{"formula": "amorphous InGaZnO4 of low density (5.53 g/cm³)", "case": "O atom (bonded to 1 In, 1 Ga and 1 Zn; 3.21 Å from the defect) at interstitial H (charge +1; as a hydroxyl; nearest metals Ga at 2.4 Å, In at 2.7 Å, Ga at 2.8 Å, Zn at 2.9 Å and In at 3.5 Å)", "xc": "r2SCAN meta-GGA", "remark": "such values missed their lab check; a learned potential made the glass", "¹⁷O quadrupolar coupling constant C_Q [MHz]": 4.47, "EFG tensor asymmetry": 0.71}